| crystal | symmetry | case | functional | result |
|---|---|---|---|---|
| alpha-HgS | - | Hᵢ | r2SCAN+rVV10, against HSE06's band edges | depth of the defect's deepest level from the nearer band edge 0.29 eV; donor level below the CBM 0.29 eV; acceptor ionization energy ΔE_A from the valence band edge 1.92 eV; defect formation energy of interstitial hydrogen in the +1 charge state for E_F at the top of the valence band -0.03 eV |
| Mg₃CdS₄ | #65 | - | r2SCAN+rVV10 | formation energy from the elements -1.4 eV/atom |
| Y2MnFeO6 | P21/c | - | r2SCAN+U | surface V_O formation energy 2.54 eV |
| Nd₂GeP | #63 | - | HSE | V/N 26 Å3/atom |